First-principles data

crystal	space group	theory	result
CaIr2O6	Pnma	DFT-r2SCAN	formation energy -1.4 eV/atom
Mn2Sb3O6Cl	P2/c, monoclinic	r2SCAN+U+rVV10	formation energy -1.7 eV/atom
CoBiSb (cobalt bismuth antimonide)	Pmn21, orthorhombic	DFT-r2SCAN	states at the Fermi level per eV per atom of its element (Co 3d) 0.49; states at the Fermi level per eV per atom of its element (Bi 6s) 0.017; states at the Fermi level per eV per atom of its element (Bi 6p) 0.24; states at the Fermi level per eV per atom of its element (Sb 5s) 0.019; states at the Fermi level per eV per atom of its element (Sb 5p) 0.19
Hf2Zr4Al3N3 (hafnium zirconium aluminum nitride)	C2/c, monoclinic	DFT-r2SCAN	mean Bader charge (Hf) 1.45 e; mean Bader charge (Zr) 1.45 e; mean Bader charge (Al) -0.94 e; mean Bader charge (N) -1.95 e
TbRhGe (terbium rhodium germanide)	Pnma, orthorhombic	DFT-r2SCAN	nearest neighbours (Rh–Ge) 2.54 Å; nearest neighbours (Tb–Rh) 2.99 Å
Ba2GaRuO6	Fm-3m	DFT-r2SCAN	quadrupole coupling size (Ga) 0.053 MHz; highest NQR line (Ga) 0.027 MHz; field gradient Vzz (Ru) -0.039 ×10²¹ V/m²; field gradient's asymmetry (Ru) 0.00; quadrupole coupling size (Ru) 0.431 MHz; highest NQR line (Ru) 0.129 MHz
CaAu2S2 (calcium gold sulfide)	I41/amd, tetragonal	DFT-r2SCAN	electrons per atom (filled shells, Au 5d) 9.6; band centre from the valence band top (filled shells, Au 5d) -3.37 eV; electrons per atom (filled shells, S 3p) 5.0; band centre from the valence band top (filled shells, S 3p) -3.36 eV
ZnNiP2O7	P21/c	r2SCAN+U	electrons per atom (filled shells, O 2p) 5.1; band centre from the valence band top (filled shells, O 2p) -3.33 eV
MnRu5Si4 (manganese ruthenium silicide)	P4/mmm, tetragonal	DFT-r2SCAN	volume 13 Å³/atom
CsBrF2	Pnma, orthorhombic	DFT-r2SCAN	distance to the next valence band 0.00 eV
LiPt(SO4)2	C2/m	DFT-r2SCAN	nearest neighbours (S–O) 1.43 Å; nearest neighbours (Li–O) 1.99 Å; nearest neighbours (Pt–O) 2.05 Å
C10H17ON	P1, triclinic	r2SCAN+rVV10	electrons per atom (filled shells, C 2p) 3.0; band centre from the valence band top (filled shells, C 2p) -3.97 eV; electrons per atom (filled shells, H 1s) 0.7; band centre from the valence band top (filled shells, H 1s) -4.47 eV; electrons per atom (filled shells, O 2p) 4.8; band centre from the valence band top (filled shells, O 2p) -2.80 eV
C16H12Cl4N2	P21/c	r2SCAN+rVV10	distance to the next valence band 0.00 eV
Zr2NiP2 (zirconium nickel phosphide)	P63/mmc, hexagonal	DFT-r2SCAN	mean Bader basin volume (Zr) 13.4 Å³; mean Bader basin volume (Ni) 12.6 Å³; mean Bader basin volume (P) 20.4 Å³
AlCrAsO6	P-31c, trigonal	r2SCAN+U	net magnetic moment 0.2 μB/atom
intermetallic YScHf	Cmcm, orthorhombic	DFT-r2SCAN	states at the Fermi level 1.24 per eV per atom
MgZn3W4O16 (magnesium zinc tungsten oxide)	P2, monoclinic	DFT-r2SCAN	elastic constant (C44) 58.0 GPa; elastic constant (C55) 75.3 GPa; elastic constant (C66) 41.1 GPa; elastic constant (C15) -13.8 GPa; elastic constant (C25) -1.9 GPa; elastic constant (C35) -14.0 GPa
intermetallic YNiAl6	P4/mmm, tetragonal	DFT-r2SCAN	states at the Fermi level per eV per atom of its element (Y 4d) 0.30; states at the Fermi level per eV per atom of its element (Ni 3d) 0.081; states at the Fermi level per eV per atom of its element (Al 3p) 0.14
Mg3Ru2RhSn3	P-62m	DFT-r2SCAN	electrons per atom (filled shells, Sn 5p) 3.0; band centre from the Fermi level (filled shells, Sn 5p) -3.44 eV
Na3BaYb2BiSb2	Amm2, orthorhombic	r2SCAN+rVV10	volume 30 Å³/atom
intermetallic Sr3Mn2Sn7	Cmmm, orthorhombic	DFT-r2SCAN	mean Bader basin volume (Sr) 20.6 Å³; mean Bader basin volume (Mn) 18.1 Å³; mean Bader basin volume (Sn) 33.9 Å³
Hf4C2BiP	P-6m2, hexagonal	DFT-r2SCAN	volume 17 Å³/atom
intermetallic Ca3RhPd2	Cmmm, orthorhombic	DFT-r2SCAN	permittivity at 633 nm (ε1) -10; permittivity at 633 nm (ε2) 10
Cs3Na2PuCl9	P-3m1	r2SCAN+U	sizes of spin moments (with spin-orbit coupling, Pu) 3.67 μB; net spin moment (with spin-orbit coupling) 3.84 μB per formula unit
Sc2Zr4Ge3C3	C2/c	DFT-r2SCAN	field gradient Vzz (Sc) 1.98 ×10²¹ V/m²; field gradient's asymmetry (Sc) 0.18; quadrupole coupling size (Sc) 10.6 MHz; highest NQR line (Sc) 2.25 MHz
Rb3TlIn2O6 (rubidium thallium indium oxide)	C2/m, monoclinic	DFT-r2SCAN	electrons per atom (filled shells, In 5s) 0.6; band centre from the valence band top (filled shells, In 5s) -3.99 eV; electrons per atom (filled shells, In 5p) 0.8; band centre from the valence band top (filled shells, In 5p) -2.27 eV; electrons per atom (filled shells, O 2p) 5.0; band centre from the valence band top (filled shells, O 2p) -1.39 eV
Pd8ZnAl2	C2/m	DFT-r2SCAN	electrons per atom (filled shells, Pd 4d) 9.4; band centre from the Fermi level (filled shells, Pd 4d) -2.89 eV; electrons per atom (filled shells, Zn 3d) 10; band centre from the Fermi level (filled shells, Zn 3d) -7.10 eV; electrons per atom (filled shells, Al 3p) 2.0; band centre from the Fermi level (filled shells, Al 3p) -4.06 eV
intermetallic Ba2Sr2Pd3	C2/m, monoclinic	DFT-r2SCAN	quadrupole coupling size (Sr) 44.3 MHz; highest NQR line (Sr) 6.92 MHz
KHF	C2/m, monoclinic	r2SCAN+rVV10	electrons per atom (filled shells, K 3p) 6.0; band centre from the valence band top (filled shells, K 3p) -9.87 eV; electrons per atom (filled shells, H 1s) 1.0; band centre from the valence band top (filled shells, H 1s) -4.09 eV; electrons per atom (filled shells, F 2p) 5.8; band centre from the valence band top (filled shells, F 2p) -0.31 eV
Bi7Ti4TaO21 (bismuth titanium tantalum oxide)	C2, monoclinic	DFT-r2SCAN	field gradient Vzz (Ta) 9.35 ×10²¹ V/m²; field gradient's asymmetry (Ta) 0.31; quadrupole coupling size (Ta) 717 MHz; highest NQR line (Ta) 152 MHz
intermetallic CaMgSn	P-62m, hexagonal	DFT-r2SCAN	interband ε2 (0.5 eV) 0.81; interband ε2 (0.75 eV) 0.69; interband ε2 (1 eV) 0.79; interband ε2 (1.25 eV) 1.6; interband ε2 (1.5 eV) 17; interband ε2 (2 eV) 37
intermetallic TiCrNi6	P-6m2, hexagonal	DFT-r2SCAN	field gradient Vzz (Ti) -0.96 ×10²¹ V/m²; field gradient's asymmetry (Ti) 0.00; quadrupole coupling size (Ti) 5.73 MHz; highest NQR line (Ti) 1.23 MHz; field gradient Vzz (Cr) -0.38 ×10²¹ V/m²; field gradient's asymmetry (Cr) 0.00